LiHg2AlSe4 (#82)
functional: PET-MAD-S 1.6 (machine-learned potential)
volume: 26.1 Å³/atom

AlBN2 (#160), +1.6% uniaxial strain along [0001], other dimensions held
functional: TASK
calculated band gap: 4.30 eV